Computed values

Cu13Zn3 (space group P-6m2), Zn-site Mg (MgZn) (site 2 of 2), 1-in-9 replacement
functional: hybrid DFT (HSE06)
density of states within about 0.4 eV of the Fermi level: 0.221 states/eV per atom

Ag5Cu (space group P-3m1), Cu-site Pt (PtCu), 1-in-4 replacement
functional: r2SCAN+rVV10
substitution energy: -0.6 eV

Na3InP2O8 (space group C2/m)
functional: GW (G₀W₀@r2SCAN)
calculated widest gap near the Fermi level: 6.368 eV
calculated gap between filled and empty levels: 6.368 eV

In3Ga5Sb8 (space group P3m1), Ga-site Pb (PbGa) (site 1 of 5), 1-in-15 replacement
functional: hybrid DFT (HSE06)
calculated gap between filled and empty levels: 0.000 eV

Ba5Bi2O2 (space group C2/m), (010) surface, 11.1 Å film
functional: N12
remark: doubtful: it includes the strain energy of another functional's geometry
surface energy: 0.4 J/m2

LuFe2Si2 (space group I4/mmm), (1 0 0) face, 5.8 Å slab
functional: DFT (PBEsol)
net moment: 0.4 μB/atom

NbPd, thin (100)-oriented layer, approximately 9 Å thick, indexed in the ordered unit cell, with V on the outermost Nb sites
functional: DFT (PBEsol)
density of states within about 0.2 eV of the Fermi level: 1.061 states/eV per atom
spin polarisation near the Fermi level: 8.25 %
largest spin moment on one atom: 0.656 μB

Ni3C (space group P6322), (11-20) surface, 11.3 Å film
functional: GAM
work function: 4.4 eV